When Ca2SnS4 (Ama2) is calculated with r2SCAN+rVV10 shifted to the HSE06 gap, the onset of direct absorption at 1 per μm is 3.68 eV, the calculated onset above band gap is 0.11 eV, the onset of direct absorption at 10 per μm is 3.81 eV, the direct absorption at 589 nm is 0.00 per μm and the efficiency of an ideal solar cell 0.5 μm thick by direct absorption is 0.6 %. When Ga2NiY (Cmmm, no. 65) is calculated with DFT-r2SCAN, the mean Bader basin volume (Y) is 16.0 Å³, the mean Bader basin volume (Ni) is 16.1 Å³ and the mean Bader basin volume (Ga) is 19.6 Å³. We ran DFT-r2SCAN on YNi4Ge (Cmmm) and found that its shear modulus is 72.7 GPa, its Young's modulus is 190 GPa, its Poisson ratio is 0.30, its density is 7.99 g/cm³, its hydrostatic bulk modulus is 161 GPa and its universal anisotropy index is 0.19. When SnPd12Sb3 (P4/mmm, no. 123) is calculated with DFT-r2SCAN, the permittivity at 633 nm (ε1) is -7.7 and the permittivity at 633 nm (ε2) is 36. When IrAuZn2 (P4/mmm) is calculated with DFT-r2SCAN, the field gradient Vzz (Zn) is 4.76 ×10²¹ V/m², the field gradient's asymmetry (Zn) is 0.07, the quadrupole coupling size (Zn) is 14.0 MHz and the highest NQR line (Zn) is 4.21 MHz. We ran DFT-r2SCAN on Y4Ge3Si (Pmm2, no. 25) and found that its electrons per atom (filled shells, Si 3p) is 2.9 and its band centre from the Fermi level (filled shells, Si 3p) is -2.86 eV. When Cr2BiCaO8 (F222, no. 22) is calculated with r2SCAN+U, the states at the Fermi level per eV per atom of its element (Ca 3d) is 0.030, the states at the Fermi level per eV per atom of its element (Bi 6s) is 0.005, the states at the Fermi level per eV per atom of its element (Bi 6p) is 0.053, the states at the Fermi level per eV per atom of its element (Cr 3d) is 0.43 and the states at the Fermi level per eV per atom of its element (O 2p) is 0.084. When Al4Ga2O9 (P-3c1, no. 165) is calculated with DFT-r2SCAN, the gap slope with pressure is 47.7 meV/GPa, the calculated gap slope with log volume is -11.9 eV, the calculated least direct gap slope with log volume is -12.0 eV and the hydrostatic bulk modulus is 249 GPa. When AlTiSc4 (Cmmm, no. 65) is calculated with DFT-r2SCAN, the plasma frequency is 2.48 eV, the rms Fermi velocity is 2.32 ×10⁵ m/s, the resistivity times mean free path is 19.7 ×10⁻¹⁶ Ω m², the lowest plasma frequency is 1.68 eV, the highest plasma frequency is 2.82 eV and the resistivity times mean free path along best axis is 15.4 ×10⁻¹⁶ Ω m². When TlCs2Sb (P21/m, no. 11) is calculated with r2SCAN+rVV10 shifted to the HSE06 gap, the refractive index at long wavelengths is 2.90, the electronic permittivity is 8.39, the refractive index at 589 nm is 3.11, the birefringence at long wavelengths is 1.008, the birefringence at 589 nm is 1.214 and the onset of direct absorption at 1 per μm is 0.89 eV. We ran DFT-r2SCAN on GaPd5Mg2Si2 (P4/mbm, no. 127) and found that its permittivity at 633 nm (ε1) is -4.8 and its permittivity at 633 nm (ε2) is 13. When In2Pd9Nb (P4/mmm, no. 123) is calculated with DFT-r2SCAN, the plasma frequency is 3.00 eV, the rms Fermi velocity is 4.83 ×10⁵ m/s, the resistivity times mean free path is 28.6 ×10⁻¹⁶ Ω m², the lowest plasma frequency is 2.15 eV, the highest plasma frequency is 3.35 eV and the resistivity times mean free path along best axis is 23.5 ×10⁻¹⁶ Ω m².